Simulation summary

low-density amorphous structure of InGaZnO4 at 4.75 grams per cubic centimetre, O atom (bonded to 1 In and 2 Ga at 1.83 to 2.11 Å), non-defective cell, melt-quench realization 7; HSE06 on r²SCAN geometries (remark: such values missed their lab check; a learned potential made the glass); oxygen-17 quadrupolar coupling C_Q: 6.01 MHz